Simulation summary

RPBE gives hexagonal YPtP (P-6m2) a cell length a of 4.146 angstrom and a c-axis lattice parameter of 3.954 angstrom.
CCSD(T)//ωB97X-D3(BJ) predicts that BCl(g) + e⁻ → B⁻(g) + Cl(g) (remark: not checked against measurements) has a thermodynamic energy threshold E_thr at 0 K of 4.95 eV.
scalar-relativistic LDA gives a pair of neutral Pd and Pt atoms in vacuum (lowest electronic state found, relative to the separate atoms) (remark: not checked against measurements) an interatomic potential energy U(r) at r = 0.9 Å of 427.5 eV and an interatomic potential energy U(r) at r = 1 Å of 260.6 eV.
rev-vdW-DF2 predicts that the reaction Sc(N(CH3)2)* → Sc* + N(CH3)2* on Al/Sc-terminated Al3Sc(111) (remark: this method missed its lab check) has a forward activation barrier from the adsorbed reactant of 1.26 eV.
DFT-r2SCAN gives a Zn atom (bonded to 4 O; 3.10 Å from the defect) at interstitial H (charge -1; as H on metal; nearest metals In at 1.8 Å, In at 2.3 Å, Zn at 2.4 Å, Zn at 3.0 Å and Zn at 3.1 Å) in amorphous oxide with a metal composition of In:Ga:Zn = 2:1:1 (remark: not checked against measurements; a learned potential made the glass; usually not the lowest form at this charge; without the cell's charged background, about 0.2 eV higher per unit of positive charge; with the core hole its sign may differ) an initial-state Zn 1s binding energy relative to the average for zinc in the defect-free film of 0.19 eV and a defect-induced initial-state shift in the Zn 1s binding energy of the same atom of 0.01 eV.
r2SCAN+rVV10 gives a neutral S atom on N's site in H-covered 2×2 GaN(0001) with adsorbed N adatoms (1.05 nm² cell) (remark: the polar slab has an unscreened field) a mean length of the S atom's bonds to the host (in the fourth atomic layer) of 2.27 Å and a d_avg of the S–host bonds with S in atomic layer 6 of 2.25 angstrom.
ωB97M-V//r2SCAN+rVV10 gives the etch step (*O)SiF3 + H2O(g) → *OH + SiF3(OH)(g) (H2O breaking the last Si-O back bond; once the site has reacted with 2 HF) on α-cristobalite SiO2(101) with 4.9 Q3 silanols per nm² (1.63 nm² cell) (remark: r2SCAN+rVV10 missed its lab check on barriers) an activation barrier relative to the adsorbed state of 1.41 eV, an ETS relative to the separated reactants of 0.78 eV and a reverse reaction barrier with the products still adsorbed of 1.05 eV.
ωB97M-V//ωB97X-D3(BJ) gives the gas-phase dissociative electron attachment e⁻ + FeCpH → FeCp⁻ + H (remark: not checked against measurements) a thermodynamic energy threshold E_thr at 0 K of 2.41 eV.
HSE06 (relaxed in HSE06) gives an H2O impurity (one molecule, intact or as two OH) in amorphous 2:1:2 In-Ga-Zn oxide (at a site beside a void where it rests at charge 0 as two hydroxyls, with O bonded to In at 2.19 Å, Zn at 2.24 Å, In at 2.28 Å, and O bonded to Zn at 2.07 Å, Zn at 2.15 Å, In at 2.23 Å) (remark: a learned potential made the glass; not checked against measurements, and a related check on crystals missed; one site in one model) an energy change on splitting the molecule into two hydroxyl groups of -0.06 eV.
harmonic transition-state theory on optB88-vdW//rev-vdW-DF2 predicts that cyclo[C(CH2CH3)(O)CHCHCHCH]* → EtCp* + O* on Ir(111) (remark: the same calculation in rev-vdW-DF2 missed its lab check on barriers) has a log10 k_fwd (s⁻¹) at 200 °C of 4.0, a log10 k_fwd (s⁻¹) at 300 °C of 5.6, a log10 k_fwd (s⁻¹) at 400 °C of 6.8 and a common logarithm of the rate constant of the back reaction in s⁻¹ per site, at 300 °C and unit coverages of 1.6.
ωB97M-V//ωB97X-D3(BJ) gives the gas-phase protolysis Rh(cod)Cp + CH3OH → Rh(CH3O)(cod) + CpH (cod: 1,5-cyclooctadiene) (remark: this method missed its lab check on transition metals' reaction enthalpies) a ΔH_rxn at 298 K of 162.0 kJ mol⁻¹, a Gibbs free energy of the products relative to the reactants at 100 °C and 1 bar of 158.2 kJ mol⁻¹, a Gibbs free energy of the products relative to the reactants at 200 °C and 1 bar of 157.0 kJ mol⁻¹, a Gibbs free energy of the products relative to the reactants at 300 °C and 1 bar of 155.9 kJ mol⁻¹ and a Gibbs free energy of the products relative to the reactants at 400 °C and 1 bar of 154.7 kJ mol⁻¹.
rev-vdW-DF2 predicts that the dissociation of adsorbed CH3CH(CH3)OH into adsorbed CH3CH(CH3)O and H on Ru(0001) at an EtCp precoverage of 1.9 nm⁻² (1.59 nm² cell) (remark: this method missed its lab check on clean surfaces' barriers; any barrier to entering the layer is left out) has an ETS relative to the gas-phase reactant of -0.29 eV.
B3LYP-D4/C-PCM predicts that the second intermediate in the aqueous cleavage of the Si-Si bond of SiH-Si under the dimer of a nine-atom cage cut from Si(100) and capped with H (a cluster model of silicon) by OH⁻ (3 further explicit waters, etchant at 1 mol/L, associative path; at this point: with the bond broken and a new group on the center) has an internuclear distance of the scissile Si–Si bond to the leaving group of 3.994 angstrom, an interatomic distance between Si and O in the new bond of 1.677 angstrom and an angle between the newly bound group and the leaving group at the reaction center of 51 degrees.
optB88-vdW//rev-vdW-DF2 predicts that the reaction Co(iPr-dad)* → Co(CH3CH(CH3)NCHCHNC(CH3)CH3)* + H* on Al/Co-terminated CoAl(110) (iPr-dad: 1,4-diisopropyl-1,4-diazabutadiene) (remark: the same calculation in rev-vdW-DF2 missed its lab check) has a forward activation barrier from the adsorbed reactant of 0.15 eV.
DD-RSH-CAM predicts that N replacing O in ferroelectric orthorhombic hafnia (on the 4a site with 3 Hf + 1 O neighbours at a mean 2.21 Å) (remark: a further charge may be stable; this method missed its lab check) has a q_min (lowest stable charge state) of -1 e.
r2SCAN-D4//ωB97X-D3(BJ) gives the gas-phase ion-pair formation e⁻ + NiCl2(NCMe) → NiCl(NCMe)⁺ + Cl⁻ + e⁻ (NCMe: acetonitrile) (remark: not checked against measurements) a thermodynamic energy threshold E_thr at 0 K of 7.14 eV.